1. second intermediate in the aqueous oxidation of the Ge-Si bond of Ge(SiH3)F2-SiH3 (a cluster model of SiGe) by peracetic acid, 3 further explicit waters, etchant at 1 mol/L, multistep oxidation; at this point: with the bond broken and nothing in its place: B3LYP-D4/C-PCM Ge-Si distance (bond to the leaving group) 3.109 Å
2. bromellite (beryllia), molybdenum substituting for beryllium (Mo<sub>Be</sub>): hybrid DFT (HSE06) (remark: a charge may not be stable; a further charge may be stable; the carriers may be the host's own) highest stable charge 4 e
3. gas-phase dissociative ionization e⁻ + BMeCl2 → BCl2 + CH3⁺ + 2 e⁻: PBE0-D3(BJ)//ωB97X-D3(BJ) (remark: not checked against measurements) thermochemical threshold energy at 0 K 14.40 eV
4. gaseous BMe3(OH2), name: aquatrimethylboron: r2SCAN-D4//ωB97X-D3(BJ) (remark: not checked against measurements) vertical ionization energy 9.66 eV, adiabatic ionization energy 8.40 eV